Mn at the Σ3(111)[1-10] symmetric tilt CTB of fcc Ir, replacing Ir, 3.12 solute atoms per nm² by r2SCAN -> closest Mn-Ir approach 2.70 Å, net Bader charge of the Mn solute atom 1.00 e, Δδ_n (normal expansion, relative to clean GB) -0.02 Å, magnetic moment of the Mn solute 3.50 μ_B